Calculations on the (103) surface of Co2Be (space group I4/mmm) with r²SCAN yield a specific surface energy of 2.57 J/m^2. With r²SCAN, we obtain for the (111) surface of Ag3In(PO4)2 (space group C2/m) a specific surface energy of 0.54 J/m^2. Calculations on the (0001) surface of ScNbMn4 (space group R3m) with r²SCAN+rVV10 yield a specific surface energy of 2.14 J/m^2. Calculations on a GeO2(012) slab (space group Pnma) with r²SCAN yield a specific surface energy of 0.57 J/m^2. Calculations on the (110) surface of Ta2ReSi (space group P42/nbc) with r²SCAN yield a specific surface energy of 2.42 J/m^2. With r²SCAN, we obtain for a Be4Ga2Ge3SiN10(100) slab (space group P21) a specific surface energy of 1.97 J/m^2. With r²SCAN, we obtain for a ZnZrN2(0001) slab (space group R-3m) a specific surface energy of 1.31 J/m^2. With r²SCAN, we obtain for a Fe9Si(11-23) slab (space group R-3m) a specific surface energy of 2.55 J/m^2. With r²SCAN, we obtain for a TlAgS2(101) slab (space group I-4m2) a specific surface energy of 0.22 J/m^2. With r²SCAN+rVV10, we obtain for an Al2Si2O5(OH)4(001) slab (space group Cc) a specific surface energy of 0.50 J/m^2. When Al2Si2O5(OH)4 (kaolinite, P1) is measured, the surface energy is 0.25 J/m² ((001) face, basal face, in dry atmosphere). With r²SCAN, we obtain for an IrB(20-21) slab (space group P-6m2) a specific surface energy of 2.07 J/m^2. Calculations on the (201) surface of ScZr2NbFe8 (space group P-4m2) with r²SCAN+rVV10 yield a specific surface energy of 2.79 J/m^2. With r²SCAN, we obtain for the (10-2) surface of Mg5Si2O8F2 (space group P21/c) (another cut) a specific surface energy of 1.30 J/m^2. With r²SCAN, we obtain for a TiMnRu2(100) slab (space group Fm-3m) a specific surface energy of 2.61 J/m^2. With r²SCAN+rVV10, we obtain for a Hg2PoTe(101) slab (space group Pbam) a specific surface energy of 0.29 J/m^2. Calculations on a Fe2AlB2(110) slab (space group Pbam) with r²SCAN yield a specific surface energy of 2.40 J/m^2.